{"formula": "Co3Fe", "sg": "Pm-3m, no. 221", "xc": "LDA", "net magnetization [μB per atom]": 1.8}